Calculated properties

## BaIr2Cd (R-3m)
HSE06 results
E_f: -0.09 eV per atom

## TiTaAlC (P63mc)
PBEsol results
E_f: -0.72 eV per atom

## Zr2Pt3In2 (R-3m)
HSE06 results
E_f: -0.89 eV per atom

## LaPd5P (P4/mmm)
r²SCAN+SOC results
E_f: -0.68 eV per atom